Computed values

When Na2Pb2Ge2O7 (space group P-3) is calculated with DFT (r2SCAN), the crystal density is 6.01 g/cm³, the energy relative to competing phases is -2 meV atom⁻¹ and the atomization energy per atom is 4.45 eV/atom.

When ThNi2H6 (space group P6/mmm) is calculated with DFT (r2SCAN), the crystal density is 8.22 g/cm³, the atomization energy per atom is 3.65 eV/atom and the electronic density of states at the Fermi level N(EF) is 0.259 per eV per atom.

We ran DFT (r2SCAN) on AuLiS (space group Fddd) and found that its crystal density is 6.85 g/cm³, its energy relative to competing phases is -6 meV atom⁻¹ and its atomization energy per atom is 3.48 eV/atom.

When ordered Cd0.875Zn0.125Te (space group F-43m) is calculated with r²SCAN+rVV10, the crystal density is 5.76 g/cm³, the energy relative to competing phases is 7 meV atom⁻¹ and the atomization energy per atom is 2.45 eV/atom.

When brizziite (sodium metaantimonate) is calculated with DFT (r2SCAN), the crystal density is 4.94 g/cm³, the energy relative to competing phases is -86 meV atom⁻¹ and the atomization energy per atom is 4.22 eV/atom. Experimentally, it has a density of 4.95 g/cm³ (brizziite, calculated from X-ray cell).

We ran DFT (r2SCAN) on barium tetrafluoroborate (space group C2/m) and found that its crystal density is 3.73 g/cm³, its energy relative to competing phases is -87 meV atom⁻¹ and its atomization energy per atom is 5.45 eV/atom.

When β-magnesium molybdate (no spin) is calculated with r²SCAN+U+rVV10, the crystal density is 3.85 g/cm³.

We ran DFT (r2SCAN) on Mn3Mo3B4 (space group Amm2) and found that its crystal density is 8.02 g/cm³, its energy relative to competing phases is 25 meV atom⁻¹, its atomization energy per atom is 5.58 eV/atom and its electronic density of states at the Fermi level N(EF) is 0.31 per eV per atom.

When SnTi4Sb (space group P-6m2) is calculated with DFT (r2SCAN), the crystal density is 6.57 g/cm³, the energy relative to competing phases is 62 meV atom⁻¹, the atomization energy per atom is 4.49 eV/atom and the electronic density of states at the Fermi level N(EF) is 0.60 per eV per atom.

We ran DFT (r2SCAN) on CuCa2Ge2 (space group C2/m) and found that its crystal density is 4.53 g/cm³, its energy relative to competing phases is 6 meV atom⁻¹, its atomization energy per atom is 3.77 eV/atom and its electronic density of states at the Fermi level N(EF) is 0.31 per eV per atom.

When iron monoxide (space group P-1) is calculated with r²SCAN+U, the crystal density is 5.83 g/cm³ and the energy relative to competing phases is 19 meV atom⁻¹. As measured, FeO (Fm-3m) has a density of 6 g/cm³ (300 K).

When Rh4RuHf3 (space group Pbam) is calculated with DFT (r2SCAN), the crystal density is 13.52 g/cm³, the energy relative to competing phases is 24 meV atom⁻¹, the atomization energy per atom is 6.75 eV/atom and the electronic density of states at the Fermi level N(EF) is 0.51 per eV per atom.

We ran DFT (r2SCAN) on AlSrBaSbO6 (space group F-43m) and found that its crystal density is 6.39 g/cm³, its energy relative to competing phases is 29 meV atom⁻¹ and its atomization energy per atom is 5.44 eV/atom.

We ran DFT (r2SCAN) on CuPd4Fe3 (space group P4/mmm) and found that its crystal density is 10.01 g/cm³, its energy relative to competing phases is 18 meV atom⁻¹ and its electronic density of states at the Fermi level N(EF) is 0.45 per eV per atom.

We ran DFT (PBEsol) on Cu2PbTeS2 (space group Cmc21) and found that its crystal density is 6.35 g/cm³, its energy relative to competing phases is 92 meV atom⁻¹ and its electronic density of states at the Fermi level N(EF) is 0.72 per eV per atom.

When protactinium(V) chloride (space group C2/c) is calculated with optB86b-vdW, the crystal density is 3.79 g/cm³ and the energy relative to competing phases is -193 meV atom⁻¹. In experiments on it, the density is 3.74 g/cm³ (monoclinic).

When Co4SrAs12 (space group Im-3) is calculated with revTPSS, the crystal density is 7.17 g/cm³ and the electronic density of states at the Fermi level N(EF) is 0.56 per eV per atom.

We ran DFT (r2SCAN) on Ni2Mg3La4 (space group P2/m) and found that its crystal density is 5.08 g/cm³, its energy relative to competing phases is 0 meV atom⁻¹, its atomization energy per atom is 3.55 eV/atom and its electronic density of states at the Fermi level N(EF) is 0.96 per eV per atom.

When Mn5SiC (space group Cmcm) is calculated with DFT (r2SCAN), the crystal density is 6.69 g/cm³, the energy relative to competing phases is 15 meV atom⁻¹, the atomization energy per atom is 4.24 eV/atom and the electronic density of states at the Fermi level N(EF) is 0.56 per eV per atom. Measurements on Mn5SiC (Cmc21) find a density of 6.67 g/cm³ (X-ray density, X-ray diffraction).

We ran r²SCAN+rVV10 on Hf2(CN2)N2 (space group P-3m1) and found that its crystal density is 8.27 g/cm³, its energy relative to competing phases is -36 meV atom⁻¹ and its atomization energy per atom is 7.09 eV/atom.

When Zn2HgTe3 (space group Cc) is calculated with r²SCAN+rVV10, the crystal density is 6.55 g/cm³, the energy relative to competing phases is 4 meV atom⁻¹ and the atomization energy per atom is 2.32 eV/atom.

When barium sulphate (space group Pnma) is calculated with DFT (r2SCAN), the crystal density is 4.45 g/cm³, the energy relative to competing phases is -157 meV atom⁻¹ and the atomization energy per atom is 5.18 eV/atom. Experimentally, it has a density of 4.47 g/cm³ (barite) and a cohesive energy of 2929 kJ/mol (298 K, standard enthalpy of atomisation).

We ran r²SCAN+rVV10 on KNa3Al4Si4O16 (space group P63) and found that its crystal density is 2.75 g/cm³, its energy relative to competing phases is -5 meV atom⁻¹ and its atomization energy per atom is 6.03 eV/atom. In the lab, it shows a density of 2.61 g/cm³ (nepheline).

We ran DFT (r2SCAN) on scheelite-type barium tungsten oxide and found that its crystal density is 6.33 g/cm³, its energy relative to competing phases is -88 meV atom⁻¹ and its atomization energy per atom is 6.42 eV/atom. In the lab, it shows a density of 6.35 g/cm³ (tetragonal).

We ran DFT (r2SCAN) on TiNiGa (space group P-62m) and found that its crystal density is 7.17 g/cm³, its energy relative to competing phases is -36 meV atom⁻¹, its atomization energy per atom is 4.63 eV/atom and its electronic density of states at the Fermi level N(EF) is 0.49 per eV per atom.

We ran r²SCAN+U on pyroxmangite (manganese(II) metasilicate) and found that its crystal density is 3.75 g/cm³ and its energy relative to competing phases is -5 meV atom⁻¹. As measured, MnSiO3 (rhodonite, triclinic, P-1) has a density of 3.72 g/cm³.

We ran DFT (r2SCAN) on Al6PtCa (space group P4/mmm) and found that its crystal density is 4.26 g/cm³, its energy relative to competing phases is 25 meV atom⁻¹, its atomization energy per atom is 4.19 eV/atom and its electronic density of states at the Fermi level N(EF) is 0.31 per eV per atom.

When NbSe4 (space group P4/mcc) is calculated with DFT (r2SCAN), the crystal density is 5.95 g/cm³, the energy relative to competing phases is 49 meV atom⁻¹, the atomization energy per atom is 3.91 eV/atom and the electronic density of states at the Fermi level N(EF) is 0.23 per eV per atom.

When lithium iodate (space group Pna21) is calculated with DFT (r2SCAN), the crystal density is 4.24 g/cm³, the energy relative to competing phases is -64 meV atom⁻¹ and the atomization energy per atom is 3.27 eV/atom. Experiment gives LiIO3 (point group 6, P63) a density of 4.5 g/cm³.

We ran DFT (r2SCAN) on ordered ZnTe0.2S0.8 (space group I-4m2) and found that its crystal density is 4.56 g/cm³, its energy relative to competing phases is 41 meV atom⁻¹ and its atomization energy per atom is 3.00 eV/atom.

When GaCoFe (space group P-3m1) is calculated with DFT (r2SCAN), the crystal density is 8.54 g/cm³, the energy relative to competing phases is 75 meV atom⁻¹, the atomization energy per atom is 4.21 eV/atom and the electronic density of states at the Fermi level N(EF) is 0.44 per eV per atom.

When Cr2F5 (space group C2/c) is calculated with DFT (r2SCAN), the crystal density is 3.71 g/cm³, the energy relative to competing phases is 28 meV atom⁻¹ and the atomization energy per atom is 4.55 eV/atom.